Simulation summary

HfGeSe4 [I4_1/a, tetragonal] | DFT-LDA | density of states within about 0.4 eV of the Fermi level 0.300 states/eV per atom
C12H8Br2AgN4 [P-1, triclinic] | r2SCAN meta-GGA (remark: doubtful: a missing or small moment may come from starting with too little spin, or none) | density of states within about 0.4 eV of the Fermi level 0.104 states/eV per atom
VGe2 [Pnma, orthorhombic] | DFT (PBEsol) | density of states within about 0.4 eV of the Fermi level 0.714 states/eV per atom
Sn3Ge2Si7 [Cm] | DFT-LDA | density of states within about 0.4 eV of the Fermi level 0.112 states/eV per atom
W2Ru2Cu3Ni [Pmmm, orthorhombic] | r2SCAN meta-GGA | density of states within about 0.4 eV of the Fermi level 0.716 states/eV per atom | energy relative to the Fmmm order -2.303 meV/atom
TiMo3Se6Te2 [Imm2], +0.75% biaxial strain in the (010) plane | rev-vdW-DF2 | density of states within about 0.4 eV of the Fermi level 0.465 states/eV per atom | energy relative to the unstrained cell 1.024 meV/atom | mean in-plane stress, positive in tension 1.186 GPa
Hf5S2Se6Te2 [P3m1, trigonal], +2.4% biaxial strain in the (0001) plane | v2-sregTM | density of states within about 0.4 eV of the Fermi level 0.186 states/eV per atom
Co2CuPtIr2Si6 [Pm] | DFT-LDA (remark: doubtful: the cells may differ in a second way, such as a distortion that only some of them made, so their differences needn't come from the stated change) | density of states within about 0.4 eV of the Fermi level 0.376 states/eV per atom